Compound & Space group & System & Method & Remark & Result \\
\hline
rhombohedral ordered ScSe$_{0.5}$S$_{0.5}$ & R3m & neutral interstitial C (C$_{\mathrm{i}}$), 52-atom cell, from the pure elements & HSE06 & doubtful: it includes the strain energy of another functional's geometry & formation energy E$_f$ 2.87 eV \\
tetragonal Sc$_2$Pd$_2$Ag & P4/mbm & neutral interstitial B (B$_{\mathrm{i}}$), 30-atom cell, from the pure elements & optB88-vdW & doubtful: it includes the strain energy of another functional's geometry & formation energy E$_f$ 1.19 eV \\
triclinic Ge$_2$Si$_{13}$As & P1 & close pair & LDA & doubtful: it includes the strain energy of another functional's geometry & E(pair) − E(isolated defects) 0.071 eV \\
(0 1 0) monoclinic Mg$_2$Pd$_3$As$_2$ surface & C2/m & 9.2 Å film & LDA & - & density of states N(E) averaged over approximately E$_F$ ± 0.2 eV 0.452 states/eV per atom \\
(0 0 1) monoclinic FePd$_3$Au surface & C2/c & 4.5 Å film & HSE06 & - & work function 5.01 eV \\
Al$_{4}$GaInSb$_{2}$As$_{4}$ & Cm, No. 8 & - & PBEsol+D3 & doubtful: it includes the strain energy of another functional's geometry & E$_f$ -0.27 eV atom⁻¹ \\
monoclinic Co$_2$Pt$_2$NiRh$_2$ & Pm & - & SevenNet-l3i5 (machine-learned potential) & - & E$_f$ 0.04 eV atom⁻¹ \\
tetragonal MgHfBi & I4/mmm & - & HISS & - & density of states N(E) averaged over approximately E$_F$ ± 0.4 eV 0.367 states/eV per atom; Voigt–Reuss–Hill shear modulus 34.56 GPa; VRH Young's modulus 88.71 GPa; elastic modulus C$_{11}$ 102.2 GPa; elastic modulus C$_{12}$ 53.61 GPa; elastic modulus C$_{13}$ 43.74 GPa \\
(1 1 0) tetragonal ScZrRuAg surface & P4mm & 4.5 Å film & r²SCAN+D3(BJ) & - & calculated electronic band gap 0.00 eV \\
(0 1 0) monoclinic ordered PbSe$_{0.5}$Te$_{0.5}$ surface & C2/m & 17.8 Å film & BEEF-vdW & - & CBM depth below vacuum 4.12 eV \\
(11$\bar{2}$0) rhombohedral PdPt$_2$Sb$_2$ surface & R$\bar{3}$m & 8.0 Å film & r²SCAN & - & surface energy γ 1.17 J m-2 \\
(0 1 0) monoclinic PdAgS$_4$ surface & P2/c & 11.6 Å film & HSE06 & - & work function 5.53 eV \\
(10$\bar{1}$0) hexagonal Mg$_2$Ga surface & P$\bar{6}$2m & 13.4 Å film & r²SCAN & - & work function 3.91 eV \\
Hf3ZrO8 & I-42m & - & r²SCAN & - & calculated electronic band gap 5.03 eV \\
(0 1 0) monoclinic Rb$_2$CaSn$_2$Se$_4$ surface & C2/m & 6.2 Å film & HSE06 & doubtful: the cell's symmetry or starting geometry may have kept it from a lower structure & CBM depth below vacuum 2.61 eV \\
monoclinic CdAt$_2$ & C2/m & - & r²SCAN & - & directional harmonic mean hole mass ⟨1/m$_h$*⟩⁻¹ 0.648 m_e \\
orthorhombic Cu$_3$BiSe$_4$ & Pmn2$_1$ & - & MS-PBEl & - & calculated electronic band gap 0.00 eV \\
orthorhombic Cu$_2$GeS$_3$ & Imm2 & Pb on the Cu site (Pb$_{\mathrm{Cu}}$), 1 in 10 & r²SCAN+rVV10 & - & substitutional energy 1.27 eV \\
rhombohedral MgPb$_3$S$_4$ & R$\bar{3}$m & - & PET-MAD-S 1.6 (machine-learned potential) & - & lowest Γ-point phonon frequency excluding acoustic modes (imaginary reported as negative) 37.61 cm⁻¹ \\
tetragonal Cs$_2$AlHF$_4$ & P4/mmm & - & PBEsol & - & E$_f$ -2.65 eV atom⁻¹ \\
tetragonal BaAu$_2$Si & I4$_1$/amd & - & SevenNet-0 (machine-learned potential) & - & atomic volume 30.3 Å³/atom \\
orthorhombic Na$_5$MoNO$_4$ & Cmcm & C on the N site (C$_{\mathrm{N}}$), 1 in 4 & r²SCAN & doubtful: differences from other cells or methods may come from unequal k-meshes, smearings or other settings & largest single-site spin moment (m$_{max}$) 0.379 Bohr magnetons \\
tetragonal FeRuCo$_4$Ga$_8$ & P4/mmm & - & PET-OMat-S (machine-learned potential) & - & Voigt–Reuss–Hill shear modulus 71.22 GPa; VRH Young's modulus 184.4 GPa; maximum phonon frequency at Γ (simulation cell) 297.4 cm⁻¹; formation energy referenced to the I4/mmm phases of FeCo$_2$Ga$_4$ and RuCo$_2$Ga$_4$ -3.270 meV per atom; ν$_H$ 0.295; polycrystalline longitudinal elastic wave velocity v$_l$ 5.460 km s⁻¹ \\
orthorhombic Pd$_3$Ni$_5$ & Cmmm & - & PBEsol & - & density of states N(E) averaged over approximately E$_F$ ± 0.4 eV 1.508 states/eV per atom; spin polarization near the Fermi level -59.82 %; largest single-site spin moment (m$_{max}$) 0.761 Bohr magnetons \\
CuFeCl3Br & P1 & Ni substituting for Fe, 1 in 4 & r²SCAN & - & net spin magnetization integrated over the cell 2 Bohr magnetons; largest single-site spin moment (m$_{max}$) 3.792 Bohr magnetons \\
TiAl3-type Pd$_3$In & - & Li on the In site (Li$_{\mathrm{In}}$), 1 in 8 & PBEsol & - & density of states N(E) averaged over approximately E$_F$ ± 0.4 eV 0.725 states/eV per atom \\
(1 1 0) orthorhombic PtBi$_2$ surface & Pnnm & 8.6 Å film & HISS+SOC & doubtful: it includes the strain energy of another functional's geometry & surface energy γ 0.75 J m-2 \\
tetragonal RuRhPt$_6$ & P4/mmm & neutral Ru-site vacancy (V$_{\mathrm{Ru}}$), 32-atom cell, from the pure elements & r²SCAN & - & formation energy E$_f$ 0.32 eV \\
orthorhombic Pt$_4$Zn$_3$Au & Fmm2 & - & PET-OMAD-S (machine-learned potential) & - & speed of sound (shear waves, polycrystal) 1.595 km s⁻¹; Debye temperature from elastic constants 219.4 K \\
Zn$_2$In$_2$S$_5$ & - & neutral In-site vacancy (V$_{\mathrm{In}}$) (4-fold site) in a sheet, 36-atom cell & PBEsol & doubtful & work function 6.79 eV \\
Ca2HfZrSb4 & P2/m & Se substituting for Sb (next to 3 Ca, 1 Hf and 2 Zr), 1 in 16 & PBEsol & - & density of states N(E) averaged over approximately E$_F$ ± 0.4 eV 0.298 states/eV per atom \\
rhombohedral ScSnO$_2$ & R$\bar{3}$m & As on the Sn site (As$_{\mathrm{Sn}}$), 1 in 7 & r²SCAN & - & density of states N(E) averaged over approximately E$_F$ ± 0.4 eV 0.130 states/eV per atom \\